DFT results

At the r²SCAN+rVV10 with PBEsol's Born charges and ε∞ level, rutile-phase TiO₂ ((110) film strained 25% of the way to the lattice of RuO2, space group Cmmm, the ideal rutile cell's axes a ≤ b, single domain at 0 K and fixed strain) (remark: this method missed its lab check; functionals disagree on whether it's polar; its symmetry isn't settled; undoped rutile TiO2 comes out much too soft) shows a smallest principal static dielectric constant εs,min of 298, an intermediate principal static dielectric constant of 442 and a largest eigenvalue of the static dielectric tensor of 1190.
According to PBEsol, a perovskite superlattice with SrTiO₃ and LaScO₃ layered parallel to the (111) plane (3 and 1 cation planes in turn, stress-free, space group P1, pseudocubic axes a ≤ b ≤ c, single domain at 0 K and fixed strain) (remark: the same calculation in r2SCAN+rVV10 missed its lab check; the cell is polar, so this may be a frozen ferroelectric's response; omits the quantum motion that keeps real SrTiO3 non-polar) has a smallest principal static dielectric constant εs,min of 78.4, an intermediate principal static dielectric constant of 89.0 and a largest eigenvalue of the static dielectric tensor of 97.6.
At the LDA level, perovskite SrTiO3 with 1 Hf for Ti in 8 formula units (stress-free, space group R3, pseudocubic axes a ≤ b ≤ c, single domain at 0 K and fixed strain) (remark: the same calculation in r2SCAN+rVV10 missed its lab check; the cell is polar, so this may be a frozen ferroelectric's response; omits the quantum motion that keeps real SrTiO3 non-polar) shows a smallest principal static dielectric constant εs,min of 117, an intermediate principal static dielectric constant of 133 and a largest eigenvalue of the static dielectric tensor of 133.
According to PBEsol, rock-salt MgO with 4 Be for Mg in 16 formula units (one quasi-random cell, stress-free, space group P1, pseudocubic axes a ≤ b ≤ c, single domain at 0 K and fixed strain) (remark: the same calculation in r2SCAN+rVV10 missed its lab check; r2SCAN+rVV10 misses the rise in permittivity seen in real (Be,Mg)O films) has a smallest principal static dielectric constant εs,min of 9.16, an intermediate principal static dielectric constant of 9.58 and a largest eigenvalue of the static dielectric tensor of 12.0.
At the r²SCAN+rVV10 with PBEsol's Born charges and ε∞ level, rutile-phase TiO₂ ((110) film strained 25% of the way to the lattice of SnO2, space group Imma, the ideal rutile cell's axes a ≤ b, single domain at 0 K and fixed strain) (remark: this method missed its lab check; functionals disagree on whether it's polar; its symmetry isn't settled; undoped rutile TiO2 comes out much too soft) shows a smallest principal static dielectric constant εs,min of 176, an intermediate principal static dielectric constant of 203 and a largest eigenvalue of the static dielectric tensor of 5040.
At the r²SCAN+rVV10 with PBEsol's Born charges and ε∞ level, an anatase TiO₂ supercell of 8 formula units with 1 Al substituting for Ti and 1 Cl for O (lowest arrangement found, stress-free, space group P1, the ideal anatase cell's axes a ≤ b, single domain at 0 K and fixed strain) (remark: this method missed its lab check; the cell is polar, so this may be a frozen ferroelectric's response) shows a smallest principal static dielectric constant εs,min of 23.1, an intermediate principal static dielectric constant of 39.7 and a largest eigenvalue of the static dielectric tensor of 62.5.
At the PBEsol level, Sc-doped anatase TiO₂ (3 Sc substituting for Ti and 1 interstitial Sc per 16 formula units) (lowest arrangement found, stress-free, space group P1, the ideal anatase cell's axes a ≤ b, single domain at 0 K and fixed strain) (remark: the same calculation in r2SCAN+rVV10 missed its lab check; the cell is polar, so this may be a frozen ferroelectric's response) shows a smallest principal static dielectric constant εs,min of 22.8, an intermediate principal static dielectric constant of 70.4 and a largest eigenvalue of the static dielectric tensor of 71.3.
At the LDA level, lanthanum- and phosphorus-doped TiO₂ anatase (1 La and 1 P in place of titanium in 8 formula units) (lowest arrangement found, stress-free, space group P1, the ideal anatase cell's axes a ≤ b, single domain at 0 K and fixed strain) (remark: the same calculation in r2SCAN+rVV10 missed its lab check; the anatase cell is probably only metastable; the anatase cell is partly reconstructed) shows a smallest principal static dielectric constant εs,min of 19.5, an intermediate principal static dielectric constant of 25.6 and a largest eigenvalue of the static dielectric tensor of 31.9.
At the LDA level, (Ta, N) co-doped rutile TiO₂ with 2 Ta replacing Ti and 2 N replacing O in 8 formula units (lowest arrangement found, stress-free, space group P1, the ideal rutile cell's axes a ≤ b, single domain at 0 K and fixed strain) (remark: the same calculation in r2SCAN+rVV10 missed its lab check; undoped rutile TiO2 comes out much too soft) shows a smallest principal static dielectric constant εs,min of 119, an intermediate principal static dielectric constant of 135 and a largest eigenvalue of the static dielectric tensor of 157.
According to LDA, rutile TiO2 with 1 Y for Ti and 1 Ta for Ti in 8 formula units (lowest arrangement found, stress-free, space group Cm, the ideal rutile cell's axes a ≤ b, single domain at 0 K and fixed strain) (remark: the same calculation in r2SCAN+rVV10 missed its lab check; the cell is polar, so this may be a frozen ferroelectric's response; undoped rutile TiO2 comes out much too soft) has a smallest principal static dielectric constant εs,min of 86.0, an intermediate principal static dielectric constant of 107 and a largest eigenvalue of the static dielectric tensor of 145.
At the LDA level, a rutile-type TiO₂–ZrO₂ superlattice with (100) interfaces (1 and 3 cation planes in turn, stress-free, space group P2, the ideal rutile cell's axes, single domain at 0 K and fixed strain) (remark: the same calculation in r2SCAN+rVV10 missed its lab check; the cell is polar, so this may be a frozen ferroelectric's response; undoped rutile TiO2 comes out much too soft) shows a smallest principal static dielectric constant εs,min of 29.9, an intermediate principal static dielectric constant of 35.3 and a largest eigenvalue of the static dielectric tensor of 39.4.
At the LDA level, a rutile TiO₂ supercell (8 formula units) with 4 Ce substituting for Ti (one quasi-random cell, stress-free, space group P1, the ideal rutile cell's axes a ≤ b, single domain at 0 K and fixed strain) (remark: the same calculation in r2SCAN+rVV10 missed its lab check; the rutile cell is partly reconstructed; the cell is polar, so this may be a frozen ferroelectric's response; undoped rutile TiO2 comes out much too soft) shows a smallest principal static dielectric constant εs,min of 24.6, an intermediate principal static dielectric constant of 36.6 and a largest eigenvalue of the static dielectric tensor of 40.0.
At the PBEsol level, GdScO₃ perovskite ((001) film at +1% biaxial strain, space group P21/m, pseudocubic axes a ≤ b, single domain at 0 K and fixed strain) (remark: not checked against measurements) shows a smallest principal static dielectric constant εs,min of 22.4, an intermediate principal static dielectric constant of 27.2 and a largest eigenvalue of the static dielectric tensor of 30.3.
At the LDA level, a rutile TiO₂ supercell (8 formula units) containing 1 interstitial H plus 1 Al substituting for Ti (lowest arrangement found, (001) film at -2% biaxial strain, space group P1, the ideal rutile cell's axes a ≤ b, single domain at 0 K and fixed strain) (remark: the same calculation in r2SCAN+rVV10 missed its lab check; undoped rutile TiO2 comes out much too soft) shows a smallest principal static dielectric constant εs,min of 61.0, an intermediate principal static dielectric constant of 101 and a largest eigenvalue of the static dielectric tensor of 109.
According to r²SCAN+rVV10 with PBEsol's Born charges and ε∞, perovskite SrTiO₃ with 1 Zn and 2 Nb both substituting for Ti per 8 formula units (lowest arrangement found, stress-free, space group P1, pseudocubic axes a ≤ b ≤ c, single domain at 0 K and fixed strain) (remark: this method missed its lab check; a very soft mode makes the permittivity uncertain along one axis; functionals give different space groups; the cell is polar, so this may be a frozen ferroelectric's response; omits the quantum motion that keeps real SrTiO3 non-polar) has a smallest principal static dielectric constant εs,min of 94.0, an intermediate principal static dielectric constant of 443 and a largest eigenvalue of the static dielectric tensor of 660.
At the LDA level, a rutile TiO₂ supercell (8 formula units) with 4 Sn substituting for Ti (one quasi-random cell, stress-free, space group Cm, the ideal rutile cell's axes a ≤ b, single domain at 0 K and fixed strain) (remark: the same calculation in r2SCAN+rVV10 missed its lab check; the cell is polar, so this may be a frozen ferroelectric's response; undoped rutile TiO2 comes out much too soft) shows a smallest principal static dielectric constant εs,min of 40.8, an intermediate principal static dielectric constant of 43.4 and a largest eigenvalue of the static dielectric tensor of 45.6.
At the LDA level, rutile TiO2 with 1 Al for Ti and 1 Ta for Ti in 16 formula units (lowest arrangement found, stress-free, space group Fmmm, the ideal rutile cell's axes a ≤ b, single domain at 0 K and fixed strain) (remark: the same calculation in r2SCAN+rVV10 missed its lab check; functionals disagree over twofold along one direction; undoped rutile TiO2 comes out much too soft) shows a smallest principal static dielectric constant εs,min of 145, an intermediate principal static dielectric constant of 166 and a largest eigenvalue of the static dielectric tensor of 221.
At the r²SCAN+rVV10 with PBEsol's Born charges and ε∞ level, a perovskite superlattice with SrTiO₃ and CaTiO₃ layered parallel to the (111) plane (3 and 1 cation planes in turn, stress-free, space group P1, pseudocubic axes a ≤ b ≤ c, single domain at 0 K and fixed strain) (remark: this method missed its lab check; functionals disagree over twofold along one direction; functionals disagree on how polar it is; the cell is polar, so this may be a frozen ferroelectric's response; omits the quantum motion that keeps real SrTiO3 non-polar) shows a smallest principal static dielectric constant εs,min of 129, an intermediate principal static dielectric constant of 189 and a largest eigenvalue of the static dielectric tensor of 205.
At the r²SCAN+rVV10 with PBEsol's Born charges and ε∞ level, a rutile TiO₂ supercell (8 formula units) with 1 Si substituting for Ti ((101) film clamped to the lattice of RuO2, space group P-1, the ideal rutile cell's axes, single domain at 0 K and fixed strain) (remark: this method missed its lab check; undoped rutile TiO2 comes out much too soft) shows a smallest principal static dielectric constant εs,min of 77.4, an intermediate principal static dielectric constant of 91.9 and a largest eigenvalue of the static dielectric tensor of 117.
At the LDA level, TiO₂:Al (rutile, 2 Al_Ti + 1 V_O in 16 f.u.) (lowest arrangement found, (101) film at +1% biaxial strain, space group P1, the ideal rutile cell's axes, single domain at 0 K and fixed strain) (remark: the same calculation in r2SCAN+rVV10 missed its lab check; the rutile cell can't hold a distortion that may lower it; a very soft mode makes the permittivity uncertain normal to the film; functionals disagree over twofold along one direction; for one orientation of the dopants; the cell is polar, so this may be a frozen ferroelectric's response; undoped rutile TiO2 comes out much too soft) shows a smallest principal static dielectric constant εs,min of 66.1, an intermediate principal static dielectric constant of 157 and a largest eigenvalue of the static dielectric tensor of 1240.
According to r²SCAN+rVV10 with PBEsol's Born charges and ε∞, CaHfO₃ perovskite ((110) film at +2% biaxial strain, space group Pnma, pseudocubic axes a ≤ b, single domain at 0 K and fixed strain) (remark: not checked against measurements) has a smallest principal static dielectric constant εs,min of 23.4, an intermediate principal static dielectric constant of 24.1 and a largest eigenvalue of the static dielectric tensor of 49.1.
At the r²SCAN+rVV10 with PBEsol's Born charges and ε∞ level, an anatase TiO₂ supercell of 8 formula units with 1 Sc substituting for Ti and 1 Cl for O (lowest arrangement found, stress-free, space group P1, the ideal anatase cell's axes a ≤ b, single domain at 0 K and fixed strain) (remark: this method missed its lab check; a very soft mode makes the permittivity uncertain along one axis; functionals give different space groups; the cell is polar, so this may be a frozen ferroelectric's response) shows a smallest principal static dielectric constant εs,min of 24.3, an intermediate principal static dielectric constant of 48.5 and a largest eigenvalue of the static dielectric tensor of 168.
At the LDA level, rutile TiO2 with 1 Mg for Ti and 2 interstitial H in 16 formula units (lowest arrangement found, stress-free, space group P-1, the ideal rutile cell's axes a ≤ b, single domain at 0 K and fixed strain) (remark: the same calculation in r2SCAN+rVV10 missed its lab check; the rutile cell can't hold a distortion that may lower it; functionals disagree over twofold along one direction; functionals disagree on whether it's polar; undoped rutile TiO2 comes out much too soft) shows a smallest principal static dielectric constant εs,min of 84.8, an intermediate principal static dielectric constant of 113 and a largest eigenvalue of the static dielectric tensor of 215.
At the PBEsol level, a rutile cell of 16 TiO₂ formula units in which 1 Al and 1 P occupy Ti sites (lowest arrangement found, stress-free, space group P1, the ideal rutile cell's axes a ≤ b, single domain at 0 K and fixed strain) (remark: the same calculation in r2SCAN+rVV10 missed its lab check; the rutile cell can't hold a distortion that may lower it; the cell is polar, so this may be a frozen ferroelectric's response; undoped rutile TiO2 comes out much too soft) shows a smallest principal static dielectric constant εs,min of 112, an intermediate principal static dielectric constant of 133 and a largest eigenvalue of the static dielectric tensor of 222.